First-principles data

rutile SnO₂(110) hydroxylated to 4.7 terminal OH and 4.7 bridging OH per nm², Cl atom (in Cl3Ti; bonded to Ti; one of 2 alike) of the adsorbed product of the step O-H* + TiCl4 → O-TiCl3* + HCl, areal coverage of 0.78 per square nanometer; r²SCAN+rVV10 (remark: the product may have lower forms); d_Cl-Ti 2.24 Å; height h above the top non-H atom of the adsorbate-free slab 3.0 Å
rearranged form of amorphous HfO2 with F, then modified (O replaced by 2 F: 1.7 per nm²), recoil ejection of HfF from the surface, HfF kicked collectively along the outward normal, 5 Hf–O + 2 Hf–F bonds to the surface, Hf depth 3.35 Å below the top atom, cell area 1.19 nm², 0 K; HSE06 on r²SCAN geometries (remark: not checked against measurements; a learned potential made the glass); energy cost of removing a neutral HfF group with both fragment and surface held rigid 20.47 eV
Ge(110) slab with H atoms on the remaining surface sites, band of the bend of GeH bonded to three Ge (mixed with the Ge-B stretch of BH2 bonded to Ge; 7 modes per cell) at the reacting site after the step BH3(g) → BH2* + H* (at two bonded surface atoms (bare Ge and bare Ge)), supercell cross-section 1.4 nm²; r²SCAN+rVV10 (remark: the product may have lower forms); intensity-weighted harmonic frequency ΣI_iω_i/ΣI_i 571 cm-1; harmonic wavenumber after deuteration (H → D) 425 cm-1
the reaction RuCl2(CO)3* → RuCl(CO)3* + Cl* on Al-terminated RuAl(100) precovered with 5.6 CH3 per nm², 1.07 nm² cell; harmonic transition-state theory on r²SCAN+rVV10//rev-vdW-DF2 (remark: the same calculation in rev-vdW-DF2 missed its lab check on clean surfaces' barriers; the layer rearranges into a higher form than its reference, and a lower one may exist; may be too fast, as any rise to the separated fragments isn't counted); 200 °C forward rate constant, log10(k/s⁻¹) 6.3; 300 °C forward rate constant, log10(k/s⁻¹) 7.4; 400 °C forward rate constant, log10(k/s⁻¹) 8.1
Pt2Si (space group I4/mmm), free-standing 0.33 nm thick (101) film, 3 atomic layers, both faces Pt-terminated and cut 0.82 Å above the next Si layer; DFT (r2SCAN); optimized spacing between layers 1 and 2, counted from the top surface 0.668 Å; optimized spacing between layers 2 and 3, counted from the top surface 0.668 Å
SiHCl* → SiH* + Cl* on the Si/Ti-terminated C54-TiSi₂(131) surface (lattice parameters a < b < c); harmonic transition-state theory on RPBE//rev-vdW-DF2 (remark: the saddle has no imaginary mode on a rigid slab); 200 °C forward rate constant, log10(k/s⁻¹) 12.4; 300 °C forward rate constant, log10(k/s⁻¹) 12.4; 400 °C forward rate constant, log10(k/s⁻¹) 12.4; log10(k_rev/s⁻¹) at 300 °C, per site at unit coverages 6.2
the third transition state in the aqueous cleavage of the Zr-O bond of Zr(OSiH3)2(OH)-OSiH3 (a cluster model of a silicate of Zr) by H3PO4, 3 further explicit waters, etchant at 1 mol/L, a path on which the metal first binds the new group; at this point: Zr-O breaks; B3LYP-D4/C-PCM; Zr–O_LG distance (LG: leaving group) 2.801 Å; abs(ν_imag) 404 cm-1
a-In-Zn-O (cation ratio In:Zn = 1:1), In atom (bonded to 5 O and 1 H; to 6 O without the defect; 2.03 Å from the defect) at an O vacancy holding two H (charge +2; as one H on metal and a hydroxyl; the missing O was bonded to 3 In and 1 Zn; nearest metals Zn at 1.8 Å, In at 2.2 Å, In at 2.3 Å, In at 2.8 Å and In at 3.0 Å); LAK on r²SCAN geometries (remark: such values missed their lab check, which had only other elements; a learned potential made the glass); QCC C_Q for In-115 227 MHz
Ru(0001) with one hcp-bound O atom per four top-layer Ru atoms (2×2 periodicity), C atom (in C4H11NSi; bonded to 3 H and C; 3.3 Å above the adsorbate-free surface's top heavy atom) of reacted SiH3(NEt2) (split into C4H11NSi (on O and Ru) and 2 × H (on Ru)), areal coverage of 0.99 per square nanometer; RPBE ΔSCF on r²SCAN+rVV10 geometries (remark: its lab check passed, but had no case like this; other products may be lower; the hole is probably overscreened in this small cell); C 1s core-level binding energy relative to E_F (calibrated against one experimental peak) 285.04 eV
Ti(CH₃)Cl₃ + SiH₂Cl₂ → TiH(CH₃)Cl₂ + SiHCl₃ (gas-phase ligand exchange); ωB97M-V//ωB97X-D3(BJ) (remark: not checked against measurements); ΔH_r(T = 298 K) 88.0 kJ mol⁻¹; reaction free energy ΔG at 100 °C and 1 bar 83.3 kJ mol⁻¹; reaction free energy ΔG at 200 °C and 1 bar 82.0 kJ mol⁻¹; reaction free energy ΔG at 300 °C and 1 bar 80.6 kJ mol⁻¹; reaction free energy ΔG at 400 °C and 1 bar 79.2 kJ mol⁻¹
p(2×1)-O/Mo(110) (0.5 ML, threefold hollow), surface O atom (bonded to 3 Mo, and to Si of the adsorbate; 0.2 Å above the adsorbate-free surface's top heavy atom) beside reacted SiH2(NHtBu)2 (split into C8H21N2Si (on O) and H (on Mo)), areal coverage of 0.55 per square nanometer; r²SCAN+rVV10 (remark: other products may be lower); distance from O to its nearest bonded Mo neighbour 2.11 Å; maximum O–Mo bond length 2.24 Å; substrate–adsorbate bond distance d(O–Si) 1.68 Å
amorphous In-Ga-Zn oxide (In:Ga:Zn = 3:2:1), O atom (bonded to 1 In, 1 Ga and 1 Zn; 2.74 Å from the defect) at an O vacancy with one H 3.5 Å away (charge -1; as H on metal; the missing O was bonded to 1 Ga and 3 Zn; the metals nearest to the vacant site are Zn at 1.5 Å, Ga at 1.7 Å, Zn at 2.0 Å, In at 3.3 Å and Ga at 3.5 Å); DFT (r2SCAN) (remark: such values missed their lab check; a learned potential made the glass; metals trap two of the electrons, and in HSE06 such forms are almost never as stable as charge +1); ¹⁷O C_Q 3.62 MHz; electric field gradient asymmetry parameter 0.51